DFT results

| Compound | Case | Method | Remark | In-plane stress along the cell's 7.36 Å edge (of the equally strained bulk crystal, positive if tensile) [GPa] | In-plane stress perpendicular to the cell's 7.36 Å edge (of the equally strained bulk crystal, positive if tensile) [GPa] | In-plane shear stress magnitude along the cell's 7.36 Å edge (of the equally strained bulk crystal) [GPa] | Surface stress along the cell's 7.36 Å edge (positive if tensile) [N/m] | Surface stress perpendicular to the cell's 7.36 Å edge (positive if tensile) [N/m] | Magnitude of the shear surface stress along the cell's 7.36 Å edge [N/m] |
|---|---|---|---|---|---|---|---|---|---|
| a free-standing (111) film of 5 cation layers cut from non-polar orthorhombic (Pbcn) HfO2 | indexed on a 4.9 × 5.7 × 5.2 Å cell, at +3% biaxial strain, bare | r2SCAN+rVV10 | not checked against measurements | 10.88 | 9.23 | 0.82 | 0.74 | 0.80 | 0.71 |